First-principles data

PBEsol run on La2Fe2P2N in C2/m finished: lowest zone-center optical phonon frequency (negative if imaginary) = 104.2 cm⁻¹
vdW-DF-cx run on Ni2Au3CuSn6 in P-31m, (11-20) surface, 3.6 Å film finished: E_vac − E_F = 4.60 eV
r²SCAN+SOC run on Ta5VC3 in P3m1, neutral V-on-Ta antisite (site 3 of 5), 36-atom cell finished: electronic density of states near the Fermi level (within about 0.4 eV) = 0.307 states/eV per atom
optB88-vdW run on Ca2IrPdZn in Imm2, (100) surface, 4.2 Å film (remark: doubtful: it includes the strain energy of another functional's geometry) finished: specific surface energy = 1.32 J/m²